First-principles data

Ge2Hf in P6/mmm / HSE06 / computed bandgap 0.0 eV [experimental value: Ge2Hf (Cmcm): band gap = 0 eV (a metal, no gap)]
HfK2Se4Sn in Imma / HSE06 / computed bandgap 0.9 eV